DFT results

Q: What does HSE give for an O vacancy in amorphous In-Zn oxide (In:Zn = 2:1) (mean over 9 sites with 3 In + 1 Zn around the O site, Fermi level at the conduction band minimum, against ½O2) (remark: a learned potential made the glass; not checked against measurements)?
A: The defect formation energy, q = +2 is 1.86 eV.

Q: What does HISS give for N_O near the a-Al2O3/a-InGaZn4O7 interface (0.0 Å into the amorphous Al2O3 from interface 1, at a site bonded to 2 Al + 2 Zn, Fermi level at the VBM of amorphous InGaZn4O7, against N2 molecules and O2 molecules) (remark: one site in one model; not checked against measurements)?
A: The formation energy (q = 0) is 5.13 eV and the formation energy (q = -1) is 7.16 eV.

Q: What does HSE give for O interstitial near the amorphous HfO2/amorphous In3GaZn2O8 interface (z = 5.4 Å into a-In3GaZn2O8 (z = 0 at interface 2), nearest bonded atoms 2 O at q = +2, 2 In and 1 Zn at q = -2, εF = ε_VBM of a-In3GaZn2O8, μ set by molecular O2) (remark: one site in one model; not checked against measurements)?
A: The formation energy (q = 0) is 1.16 eV.

Q: What does HISS give for C on Si's site near the interface of SiO2 on the polar faces of 4H-SiC (model 3) (5.8 Å into the 4H-SiC from interface 1, the Si face, (0001), of 4H-SiC against SiO2, at a site bonded to 4 C, Fermi level at the VBM of 4H-SiC, against graphite and Si) (remark: one site in one model; not checked against measurements)?
A: The formation energy (q = 0) is 3.94 eV.

Task: estimate the r²SCAN result for oxygen vacancy in amorphous indium–gallium–tin oxide (In:Ga:Sn atomic ratio 4:1:1) (site-averaged, Fermi level at the conduction band minimum (n-type limit), ½O2 reference) (remark: a learned potential made the glass; not checked against measurements).
Answer: defect formation energy, q = +2 2.21 eV

Task: estimate the r2SCAN+rVV10//rev-vdW-DF2 result for the cyclo-CH(O)CHCHCHCHCH adsorption structure on Ir(100) (remark: the same calculation in rev-vdW-DF2 missed its lab check).
Answer: energy of formation from H2O(g), CH4(g) and H2(g) 5.18 eV

Q: What does r²SCAN give for a V_O defect in the vicinity of the interface between HfO2 and the Ga-terminated (001) surface of GaAs (0.4 Å into the amorphous HfO2 from interface 2, the lower cation-terminated (001) face of GaAs against HfO2, at a site bonded to 2 Ga + 1 Hf, Fermi level at the VBM of GaAs, against O2 molecules) (remark: one site in one model; a lower structure may be missing; not checked against measurements)?
A: The formation energy (q = +2) is 4.53 eV.

Q: What does rev-vdW-DF2 give for atomic H adsorbed on Co/Si-terminated CoSi(100) precovered with 3.2 Me-amd per nm² (1.56 nm² cell, Me-amd: N,N'-dimethylacetamidinate) (remark: this method missed its lab check on clean surfaces; the layer rearranges into a lower form than its reference)?
A: The formation energy with H2(g) as the reference state is -0.36 eV.

Q: What does HISS give for F interstitial in an amorphous Ga-Zn mixed oxide (Ga:Zn = 5:1 by moles of metal) (site where it relaxes to a fluoride ion in charge state -1, F coordinated to two Ga atoms at 1.94 and 1.95 Å, EF at the CBM, relative to ½F2) (remark: a learned potential made the glass; not checked against measurements; one site in one model)?
A: The defect formation energy, q = -1 is -4.14 eV.

Task: estimate the r2SCAN+rVV10//rev-vdW-DF2 result for BH2 adsorbed on Rh(100) (remark: the same calculation in rev-vdW-DF2 missed its lab check).
Answer: ΔE_form (ref. BH3(g) and H2(g)) -3.18 eV

Task: estimate the r2SCAN+rVV10//rev-vdW-DF2 result for COH adsorbed on the Al/Cu-terminated (001) surface of η2-CuAl, indexed with b < c < a (remark: the same calculation in rev-vdW-DF2 missed its lab check).
Answer: energy of formation from CH4(g), H2O(g) and H2(g) 2.83 eV

Q: What does r2SCAN+rVV10//rev-vdW-DF2 give for SiCl2OH* on Si-terminated Mo5Si3(110) (remark: the same calculation in rev-vdW-DF2 missed its lab check)?
A: The E_f (vs. H2O(g), SiH4(g), HCl(g), H2(g)) is -3.96 eV.

Task: estimate the rev-vdW-DF2 result for Hf(MeCp)2(CH3) adsorbed on Si-terminated HfSi(210) (axes b < c < a) (remark: this method missed its lab check).
Answer: formation energy (reference species: Hf(s), CH4(g), H2(g)) 9.65 eV

Q: What does r²SCAN give for interstitial O in amorphous In-Ga-Zn oxide (In:Ga:Zn = 1:4:1) (at a site where it rests at charge 0 as a peroxide ion, with O bonded to Ga at 1.94 Å, In at 2.22 Å, and O bonded to Ga at 1.93 Å, Ga at 2.27 Å, Fermi level at the conduction band minimum, against ½O2) (remark: a learned potential made the glass; not checked against measurements, and a related check on crystals missed; one site in one model)?
A: The defect formation energy, q = 0 is 1.00 eV and the defect formation energy, q = -2 is -1.82 eV.

Q: What does HISS give for F on O's site in amorphous In-Ga-Zn oxide (In:Ga:Zn = 2:1:1) (at an O site originally bonded to Ga at 1.86 Å, Ga at 1.90 Å, In at 2.05 Å, Fermi level at the conduction band minimum, against ½F2 and ½O2) (remark: a learned potential made the glass; not checked against measurements; one site in one model; includes a lasting rearrangement of the glass)?
A: The defect formation energy, q = +1 is -0.68 eV.

Task: estimate the HSE result for In_Hf near the a-HfO2/a-In2O3 interface (1.3 Å from interface 1 into the amorphous HfO2 layer, 6 O neighbours, Fermi level at the valence-band maximum of amorphous In2O3, elemental references tetragonal In and hcp Hf) (remark: one site in one model; not converged with the cell's size; a hybrid's energy for a metal is a doubtful reference; not checked against measurements).
Answer: formation energy (q = +1) 5.72 eV, formation energy (q = 0) 7.79 eV and formation energy (q = -1) 8.92 eV

Q: What does HISS give for Zn_Al near the a-Al2O3/a-InGa3Zn2O8 interface (0.7 Å into the amorphous Al2O3 from interface 1, at a site bonded to 6 O, Fermi level at the VBM of amorphous InGa3Zn2O8, against hcp Zn and fcc Al) (remark: one site in one model; not converged with the cell's size; a hybrid's energy for a metal is a doubtful reference; not checked against measurements)?
A: The formation energy (q = +1) is 5.69 eV.

Q: What does HISS give for Hf_Ga near the a-HfO2/a-InGaZnO4 interface (3.3 Å into the amorphous InGaZnO4 from interface 1, at a site bonded to 4 O, Fermi level at the VBM of amorphous InGaZnO4, against hcp Hf and α-Ga) (remark: one site in one model; not converged with the cell's size; a hybrid's energy for a metal is a doubtful reference; not checked against measurements)?
A: The formation energy (q = +1) is -7.59 eV.

Task: estimate the RPBE//rev-vdW-DF2 result for CoF adsorbed on the Co/Si termination of CoSi2(110) (remark: the same calculation in rev-vdW-DF2 missed its lab check; some starts fell apart, so it may be short-lived).
Answer: formation energy (reference species: Co(s), HF(g), H2(g)) -0.09 eV

Q: What does RPBE//rev-vdW-DF2 give for CH3CH2CH2 on the θ-CuAl2(101) surface terminated by Al and Cu (remark: the same calculation in rev-vdW-DF2 missed its lab check)?
A: The ΔE_form (ref. CH4(g) and H2(g)) is 2.32 eV.

Q: What does r²SCAN give for a Si vacancy near the interface of SiO2 on Si0.75Ge0.25(110) strained to Si (6.5 Å into the Si0.75Ge0.25 from interface 2, at a site bonded to 2 Ge + 2 Si, Fermi level at the VBM of Si0.75Ge0.25, against Si) (remark: one site in one model; not checked against measurements)?
A: The formation energy (q = +2) is 4.03 eV, the formation energy (q = +1) is 3.56 eV, the formation energy (q = 0) is 3.22 eV and the formation energy (q = -1) is 3.57 eV.

Q: What does r2SCAN+rVV10//rev-vdW-DF2 give for CH3N(CH)CH3 on the Al-terminated (110) surface of D0₂₃ ZrAl3 (remark: the same calculation in rev-vdW-DF2 missed its lab check)?
A: The energy of formation from CH4(g), NH3(g) and H2(g) is 3.03 eV.

Q: What does r²SCAN give for interstitial H near the interface of Al2O3 on cation-terminated In0.5Ga0.5As(001) (0.4 Å into the amorphous Al2O3 from interface 1, the upper cation-terminated (001) face of In0.5Ga0.5As against Al2O3, bonded to 1 O at charge +1, bonded to 1 In at charge -1, Fermi level at the VBM of In0.5Ga0.5As, against H2 molecules) (remark: one site in one model; the H stays a proton, with its electrons on the stack's own atoms; a charge may be bound only by the small cell; not checked against measurements)?
A: The formation energy (q = 0) is 0.72 eV.

Task: estimate the HSE result for the Si vacancy (V_Si) near the Al2O3/4H-SiC(0001) interface (4.0 Å into the 4H-SiC from interface 2, the C face, (000-1), of 4H-SiC against Al2O3, at a site bonded to 4 C, Fermi level at the VBM of 4H-SiC, against Si) (remark: one site in one model; the defect moves or rebonds away from this site; not checked against measurements).
Answer: formation energy (q = +2) 3.93 eV and formation energy (q = +1) 5.29 eV

Task: estimate the RPBE//rev-vdW-DF2 result for Me-amd adsorbed on Ru(10-15) precovered with 3.0 O per nm² (1.35 nm² cell, Me-amd: N,N'-dimethylacetamidinate) (remark: the same calculation in rev-vdW-DF2 missed its lab check on clean surfaces).
Answer: energy of formation from CH4(g), NH3(g) and H2(g) 4.56 eV and change in adsorption energy relative to the clean surface (positive = weaker binding) 0.53 eV

Task: estimate the optB88-vdW//rev-vdW-DF2 result for Ni(CH2CHCH2)Cp adsorbed on Al-terminated Ni2Al3(10-11) (remark: the same calculation in rev-vdW-DF2 missed its lab check).
Answer: formation energy from gas-phase (allyl)(cyclopentadienyl)nickel -1.27 eV and formation energy (reference species: Ni(s), CH4(g), H2(g)) 8.53 eV

Q: What does HSE give for an interstitial H atom near the interface of an Al2O3 layer on Ge(001) (0.7 Å into the amorphous Al2O3 from interface 1, the upper (001) face of Ge against Al2O3, bonded to 1 O at charge +1, bonded to 1 O at charge -1, Fermi level at the VBM of Ge, against H2 molecules) (remark: one site in one model; includes a wider rearrangement of the stack; the H stays a proton, with its electrons on the stack's own atoms; not checked against measurements)?
A: The formation energy (q = 0) is 0.18 eV.

Q: What does HSE give for Si_Hf near the a-HfO2/a-SiO2 interface (0.3 Å into the amorphous HfO2 from interface 2, at a site bonded to 7 O, Fermi level at the VBM of amorphous HfO2, against Si and hcp Hf) (remark: one site in one model; a hybrid's energy for a metal is a doubtful reference; not checked against measurements)?
A: The formation energy (q = -2) is 12.89 eV.

Q: What does r2SCAN+rVV10//rev-vdW-DF2 give for CH2NH2 adsorbed on the Al/Ru termination of RuAl(110) (remark: the same calculation in rev-vdW-DF2 missed its lab check; the slab's lower magnetic state isn't used)?
A: The energy of formation from CH4(g), NH3(g) and H2(g) is 0.32 eV.

Q: What does r²SCAN give for an interstitial O atom near the interface of a HfSiO4 layer on Si(001) (7.8 Å into the Si from interface 2, the lower (001) face of Si against HfSiO4, bonded to 2 Si at charge 0, Fermi level at the VBM of Si, against O2 molecules) (remark: one site in one model; not converged with the cell's size; not checked against measurements)?
A: The formation energy (q = 0) is -2.94 eV.

Q: What does rev-vdW-DF2 give for Ti(N(CH3)2)Cl2 adsorbed on Si-terminated C49-TiSi2(021) (axes a < c < b) (remark: this method missed its lab check)?
A: The E_form (ref. Ti(s), CH4(g), NH3(g), HCl(g), H2(g)) is -2.66 eV.

Task: estimate the r2SCAN+rVV10//rev-vdW-DF2 result for Al(C2H5)(acetylacetonate) adsorbed on Al-terminated NiAl(100) (acac: acetylacetonate) (remark: the same calculation in rev-vdW-DF2 missed its lab check).
Answer: energy of formation from Al(s), CH4(g), H2O(g) and H2(g) 2.32 eV